Task: estimate the r2SCAN+rVV10 result for BF<sub>3</sub> adsorbate on a clean CoSi<sub>2</sub>(111) substrate ending in a Si/Co/Si trilayer (coverage 0.91 per nm², intact) (remark: at best metastable, as a reacted form is lower in r2SCAN+rVV10).
Answer: net Bader charge on the adsorbate -0.06 e and work function change on adsorption 0.02 eV

Q: What does rev-vdW-DF2 give for BH3 adsorbed on Mo(110) precovered with 23.2 B per nm² (1.12 nm² cell)?
A: The net Bader charge on the adsorbate is -0.23 e, the work function change on adsorption is -0.02 eV and the highest harmonic wavenumber of the adsorbate is 2569 cm-1.